First-principles data

ZrCuSiAs-type LaZnAsO (temperature: 300, bands: hse06, carriers: electrons, doping: 19) was studied in AMSET (r2SCAN's bands fitted to HSE06's, without spin-orbit coupling), where its AMSET thermopower at n = 10¹⁹ cm⁻³ and T = 300 K equals -146 μV/K, its AMSET power factor at 300 K and optimal electron doping equals 6.4 μW/(cm K²), its AMSET power factor at 300 K and optimal electron doping along the most favourable axis equals 8.7 μW/(cm K²), its n-type power factor anisotropy at 300 K (AMSET, best-axis peak over worst-axis value at the same doping) equals 5.3 and its maximum n-type thermoelectric figure of merit at 300 K for an assumed κL equals 0.15.

Within AMSET (r2SCAN's bands fitted to HSE06's, with spin-orbit coupling), Mo2Te3Se [P3m1, no. 156] is found to have an AMSET thermopower at n = 10¹⁹ cm⁻³ and T = 300 K of -359 μV/K and an inverse electron lifetime due to polar phonons in the impurity-free crystal at 300 K of 3.7 per ps.